Calculated properties

We ran r2SCAN+SOC on neutral carbon at an interstitial site in rhombohedral Sc2BiTe [R3m, #160] (28-atom cell, chemical potentials of the pure elements) (remark: doubtful: it includes the strain energy of another functional's geometry) and found that its formation energy is 1.34 eV.
We ran r2SCAN meta-GGA on a neutral copper-on-strontium antisite in tetragonal SrCu3O4 [P4/mmm, #123] (32-atom cell, chemical potentials of the pure elements) (remark: doubtful: the cells may be in different spin or electronic states, so their differences needn't come from the stated change) and found that its formation energy is 6.03 eV.
When neutral oxygen at an interstitial site in orthorhombic TiNb2Al9 [Fmmm, #69] (36-atom cell, chemical potentials of the pure elements) is calculated with r2SCAN+D3(BJ), the formation energy is -1.96 eV.
When a neutral native hafnium interstitial in triclinic Hf6Ir5Rh [P-1, #2] (24-atom cell, chemical potentials of the pure elements) is calculated with PET-OMat-S (machine-learned potential), the formation energy is 5.10 eV.
We ran PET-OMAD-S (machine-learned potential) on neutral carbon at an interstitial site in hexagonal BaMgAu [P-6m2, #187] (24-atom cell, chemical potentials of the pure elements) and found that its formation energy is 2.24 eV.
We ran PET-OMat-S (machine-learned potential) on a neutral sulfur vacancy (site 3 of 3) in orthorhombic Zn7S5Se2 [Imm2, #44] (28-atom cell, chemical potentials of the pure elements) and found that its formation energy is 3.49 eV.
We ran r2SCAN meta-GGA on a neutral nitrogen vacancy in hexagonal ScHfN2 [P6_3/mmc, #194] (32-atom cell, chemical potentials of the pure elements) (remark: doubtful) and found that its formation energy is 4.12 eV.
We ran r2SCAN meta-GGA on a neutral strontium vacancy (14-fold site) in hexagonal Sr5Ga5Bi [P-6m2, #187] (33-atom cell, chemical potentials of the pure elements) and found that its formation energy is 0.54 eV.
When a neutral carbon vacancy (site 3 of 4) in monoclinic Ta6MoC7 [C2/m, #12] (42-atom cell, chemical potentials of the pure elements) is calculated with DFT (PBEsol), the formation energy is 0.29 eV.
We ran HSE06 hybrid DFT on a neutral zinc vacancy (site 3 of 3) in orthorhombic MgCd2Zn3Te6 [Pmm2, #25] (24-atom cell, chemical potentials of the pure elements) (remark: doubtful: it includes the strain energy of another functional's geometry) and found that its formation energy is 3.38 eV.
When a neutral barium-on-indium antisite in cubic BaInO3 [Pm-3m, #221] (35-atom cell, chemical potentials of the pure elements) is calculated with HSE06 hybrid DFT (remark: doubtful: it includes the strain energy of another functional's geometry), the formation energy is 0.64 eV.
When a neutral tin vacancy (next to 8 Ag and 4 Cu) in monoclinic NiAg5Cu6Sn4 [Pm, #6] (32-atom cell, chemical potentials of the pure elements) is calculated with HSE06 hybrid DFT (remark: doubtful: it includes the strain energy of another functional's geometry), the formation energy is 0.68 eV.
When neutral copper at an interstitial site in monoclinic Ba2SrB2O6 [C2/m, #12] (33-atom cell, chemical potentials of the pure elements) is calculated with MACE-MPA-0 (machine-learned potential), the formation energy is 2.76 eV.
When a neutral aluminum vacancy in D03 V3Al (supercell of 32 atoms, under vanadium-rich conditions) is calculated with MACE-MPA-0 (machine-learned potential), the formation energy is 2.31 eV.
We ran PET-OMAD-S (machine-learned potential) on a neutral gallium vacancy (6-fold site) in rhombohedral Y3Cu2Ga7 [R-3m, #166] (48-atom cell, chemical potentials of the pure elements) and found that its formation energy is 1.29 eV.
We ran HSE06 hybrid DFT on a neutral magnesium vacancy (site 2 of 3) in monoclinic ordered Mg0.625Zn0.375O [P2/m, #10] (32-atom cell, chemical potentials of the pure elements) (remark: doubtful: it includes the strain energy of another functional's geometry) and found that its formation energy is 9.77 eV.
We ran PET-OMat-S (machine-learned potential) on a neutral silver vacancy (site 2 of 3) in triclinic Ag5Zn2Ga4 [P-1, #2] (33-atom cell, chemical potentials of the pure elements) and found that its formation energy is 0.42 eV.
We ran DFT (PBEsol) on a neutral lithium vacancy in orthorhombic Li2ZnGeO4 (lithium zinc germanate) [Pmn2_1, #31] (32-atom cell, chemical potentials of the pure elements) and found that its formation energy is 5.42 eV.
When a neutral Rh vacancy (14-fold site) in Rh3CuAl2 [P4/mmm] (24-atom cell, from the pure elements) is calculated with AM05 (remark: doubtful: it includes the strain energy of another functional's geometry), the formation energy is 2.30 eV.
When a neutral native titanium interstitial in monoclinic ZrTi2GeO8 [Cm, #8] (36-atom cell, chemical potentials of the pure elements) is calculated with DFT (PBEsol), the formation energy is 0.36 eV.
We ran r2SCAN meta-GGA on a neutral Np vacancy in NpAl3 [Pm-3m] (32-atom cell, Al-rich) (remark: doubtful: it includes the strain energy of another functional's geometry) and found that its formation energy is 1.14 eV.
We ran HSE06 hybrid DFT on a neutral native chromium interstitial in orthorhombic CuInCrS4 [Imma, #74] (28-atom cell, chemical potentials of the pure elements) (remark: doubtful: it includes the strain energy of another functional's geometry) and found that its formation energy is -3.23 eV.
We ran SCAN on a neutral silicon-on-magnesium antisite in cubic MgRh2Si [Fm-3m, #225] (32-atom cell, chemical potentials of the pure elements) (remark: doubtful: it includes the strain energy of another functional's geometry) and found that its formation energy is 0.77 eV.
We ran r2SCAN+D3(BJ)-ATM on a neutral copper vacancy (4-fold site) in tetragonal La2AgCu3As4 [P-4m2, #115] (30-atom cell, chemical potentials of the pure elements) (remark: doubtful) and found that its formation energy is -0.25 eV.
We ran SOGGA on a neutral platinum vacancy (site 4 of 4) in triclinic Pt8PdAl2 [P-1, #2] (33-atom cell, chemical potentials of the pure elements) (remark: doubtful: it includes the strain energy of another functional's geometry) and found that its formation energy is 1.84 eV.
We ran HSE06 hybrid DFT on a neutral native magnesium interstitial in triclinic MgGe2I6 [P-1, #2] (36-atom cell, chemical potentials of the pure elements) (remark: doubtful: it includes the strain energy of another functional's geometry) and found that its formation energy is 0.18 eV.
We ran DFT (PBEsol) on neutral carbon at an interstitial site in orthorhombic SrZn [Pnma, #62] (supercell of 32 atoms, under strontium-rich conditions) and found that its formation energy is 1.58 eV.
We ran vdW-DF3-opt1 on a neutral molybdenum-on-copper antisite in tetragonal TiMoCu [P4/nmm, #129] (24-atom cell, chemical potentials of the pure elements) (remark: doubtful: it includes the strain energy of another functional's geometry) and found that its formation energy is 1.00 eV.
We ran SevenNet-0 (machine-learned potential) on a neutral native magnesium interstitial in orthorhombic Ca3MgO4 [Pmmm, #47] (32-atom cell, chemical potentials of the pure elements) (remark: doubtful) and found that its formation energy is 4.44 eV.
When a neutral sulfur-on-tellurium antisite (next to 3 Hg and 1 Zn) in trigonal HgZn2STe2 [P3m1, #156] (24-atom cell, chemical potentials of the pure elements) is calculated with r2SCAN+D3(BJ)-ATM+SOC (remark: doubtful: it includes the strain energy of another functional's geometry), the formation energy is -0.51 eV.
We ran DFT (PBEsol) on a neutral bismuth-on-arsenic antisite in cubic Ga4AsBi3 [P-43m, #215] (32-atom cell, chemical potentials of the pure elements) and found that its formation energy is 0.40 eV.
We ran PET-OMat-S (machine-learned potential) on a neutral native barium interstitial in rhombohedral Ba2AuP [R-3m, #166] (28-atom cell, chemical potentials of the pure elements) and found that its formation energy is 1.05 eV.